1. In2Ru [P4/mmm], In(i)^{0} defect, simulation box of 24 atoms: TPSS DOS near EF (about ±0.4 eV) 0.548 states/eV per atom
2. Fe2N [P-31m], Al(Fe) defect, 16.7% Al-doped: DFT-PBEsol (remark: doubtful: the average over energy may be far from the value at the Fermi level itself, and can even change the other way) DOS near EF (about ±0.4 eV) 0.950 states/eV per atom
3. Cs2VBr6 [Fm-3m], Te substituting for Br, 1 in 24: AM05 DOS near EF (about ±0.4 eV) 0.495 states/eV per atom, near-EF spin polarization 82.41 %, net spin magnetic moment per cell 3.066 μB, maximum atom-resolved spin moment 1.117 μB
4. Hf3GaC [Cmcm], Mn substituting for Hf (14-fold site), 16.7% Mn: DFT (r2SCAN) DOS near EF (about ±0.4 eV) 0.477 states/eV per atom, near-EF spin polarization -15.09 %, net spin magnetic moment per cell 2.454 μB, maximum atom-resolved spin moment 3.175 μB
5. Al3Cu2La3 [P2_1/m]: DFT-PBEsol DOS near EF (about ±0.4 eV) 0.751 states/eV per atom
6. Ta2W2S7Te [P3m1], Nb substituting for W (next to 3 S and 3 Te), 1 in 8: SOGGA11 (remark: doubtful: the cells may differ in a second way, such as a distortion that only some of them made, so their differences needn't come from the stated change) DOS near EF (about ±0.4 eV) 0.465 states/eV per atom
7. Ge7Sn5 [Cm], Si(Ge) defect (site 2 of 7), 14.3% Si-doped: DFT (r2SCAN) DOS near EF (about ±0.4 eV) 0.061 states/eV per atom
8. Ca3Pd4Sn2 [C2/m], Si(Sn) defect, 1 of 8 replaced: DFT (r2SCAN) (remark: doubtful) DOS near EF (about ±0.4 eV) 0.421 states/eV per atom
9. CrMoTa4 [P4/mmm]: DFT-PBEsol DOS near EF (about ±0.4 eV) 1.021 states/eV per atom
10. 3R-NbSe2: DFT (LDA) DOS near EF (about ±0.4 eV) 0.733 states/eV per atom
11. Pt5RuTi2 [Pbam], Ti(Pt)^{0} defect (site 3 of 3), simulation box of 32 atoms: r²SCAN+SOC DOS near EF (about ±0.4 eV) 0.501 states/eV per atom
12. Au2Cu3Sn [C2]: DFT (LDA) DOS near EF (about ±0.4 eV) 0.267 states/eV per atom
13. TiIr2Cu [P4/mmm], Ni substituting for Cu, 1 in 8: hybrid DFT (HSE06) DOS near EF (about ±0.4 eV) 0.610 states/eV per atom
14. InNi4Tm [F-43m], V(In)^{0} defect, simulation box of 24 atoms: DFT (r2SCAN) (remark: doubtful) DOS near EF (about ±0.4 eV) 1.316 states/eV per atom, net spin magnetic moment per cell 9.456 μB
15. CGe5Si3Sn3 [Cm], V(Ge)^{0} defect (site 2 of 5), simulation box of 36 atoms: DFT-PBEsol DOS near EF (about ±0.4 eV) 0.199 states/eV per atom
16. B4NiU [I4/mmm]: vdW-DF2 DOS near EF (about ±0.4 eV) 0.922 states/eV per atom, near-EF spin polarization 36.41 %, maximum atom-resolved spin moment 1.347 μB
17. Ba2Ga4Pt5 [Fmmm]: HSEsol DOS near EF (about ±0.4 eV) 0.296 states/eV per atom
18. Pd3S2Sn2 [I2_13]: MVS DOS near EF (about ±0.4 eV) 0.332 states/eV per atom
19. Ga7PdY2 [C222], Hf(Y) defect, 1 of 6 replaced: optB88-vdW DOS near EF (about ±0.4 eV) 0.354 states/eV per atom
20. N2OTi6 [P-31m]: DFT-PBEsol DOS near EF (about ±0.4 eV) 0.753 states/eV per atom
21. Mg2Ni3Sc3 [P6_3/mcm]: hybrid DFT (HSE06) DOS near EF (about ±0.4 eV) 0.610 states/eV per atom
22. AlBa2Ge4Mg3 [P-4m2], V(Ba)^{0} defect, simulation box of 30 atoms: DFT-PBEsol DOS near EF (about ±0.4 eV) 0.233 states/eV per atom
23. AlTi8 [I4/mmm], Ta(Ti) defect (next to 2 Al and 10 Ti), 1 of 24 replaced: N12 DOS near EF (about ±0.4 eV) 1.421 states/eV per atom
24. NbSc2Si2 [P4/mbm], Hf(Nb) defect, 1 of 6 replaced: r²SCAN+SOC DOS near EF (about ±0.4 eV) 0.772 states/eV per atom
25. V8GaC4 [P-1], neutral V vacancy (site 2 of 4), 26-atom cell: HSEsol DOS near EF (about ±0.4 eV) 0.395 states/eV per atom
26. CV2 [P-3m1]: r²SCAN+SOC DOS near EF (about ±0.4 eV) 0.532 states/eV per atom
27. MgO8Rh3Zn2 [R-3m]: DFT (r2SCAN) DOS near EF (about ±0.4 eV) 0.439 states/eV per atom
28. Pt5Ni3Si8 [Pm], Ru substituting for Ni (site 1 of 3), 1 in 6: OFR2 DOS near EF (about ±0.4 eV) 0.247 states/eV per atom
29. HfS2Se2Ta [P-3m1], Te(Se) defect, 1 of 8 replaced: r²SCAN+D3(BJ) DOS near EF (about ±0.4 eV) 0.331 states/eV per atom
30. ordered Sn0.3Ge0.6Si0.1 [Cm]: TPSS DOS near EF (about ±0.4 eV) 0.052 states/eV per atom
31. Mg3Y [Pm-3m], V(Mg)^{0} defect, simulation box of 32 atoms: DFT (r2SCAN) DOS near EF (about ±0.4 eV) 0.743 states/eV per atom
32. GaPtZr [P-62c], Hf(Zr) defect, 1 of 12 replaced: DFT (LDA) DOS near EF (about ±0.4 eV) 0.410 states/eV per atom